Simulation summary

1. amorphous InGaZnO4 with a low mass density of 4.75 g cm⁻³, O atom (neighbours Ga at 1.90 Å (which has 4 O), In at 2.10 Å (4 O), In at 2.11 Å (4 O); 2.5 Å from the defect) at an O vacancy holding one H (charge +1; as H on metal; the missing O was bonded to 2 In and 1 Ga; nearest metals Ga at 1.9 Å, In at 2.1 Å, In at 2.5 Å, Ga at 3.3 Å and In at 3.7 Å): LAK on r2SCAN geometries (remark: such values missed their lab check; a learned potential made the glass) quadrupole coupling C_Q of ¹⁷O 5.40 MHz, field-gradient asymmetry η 0.23
2. amorphous Ga-Zn oxide (Ga:Zn = 2:1), O atom (bonded to 2 Ga and 1 Zn; 3.95 Å from the defect) at an O vacancy (charge +2; the missing O was bonded to 2 Ga and 1 Zn; nearest metals Zn at 2.6 Å, Ga at 2.9 Å, Ga at 3.0 Å, Ga at 3.1 Å and Ga at 3.2 Å): LAK on r2SCAN geometries (remark: such values missed their lab check; a learned potential made the glass) quadrupole coupling C_Q of ¹⁷O 4.68 MHz
3. amorphous In-Ga-Zn oxide (In:Ga:Zn = 1:1:2), O atom (bonded to 1 In and 2 Zn at 1.94 to 2.04 Å), defect-free, quenched sample 1: r2SCAN (remark: such values missed their lab check; a learned potential made the glass; the sign means little, as η is near 1) quadrupole coupling C_Q of ¹⁷O -4.92 MHz, field-gradient asymmetry η 0.91
4. amorphous Ga-Zn oxide (Ga:Zn = 1:5), O atom (bonded to 4 Zn; 3.70 Å from the defect) (the higher in coupling of 2 such) at interstitial H (charge -1; as a hydroxyl; nearest metals Zn at 2.3 Å, Zn at 2.4 Å, Ga at 2.5 Å, Zn at 2.5 Å and Zn at 2.6 Å): r2SCAN (remark: such values missed their lab check; a learned potential made the glass; it may ionize in a larger cell; metals trap two of the electrons, and in HSE06 such forms are almost never as stable as charge +1; includes a lasting rearrangement of the glass; the sign means little, as η is near 1) quadrupole coupling C_Q of ¹⁷O -1.20 MHz, field-gradient asymmetry η 0.96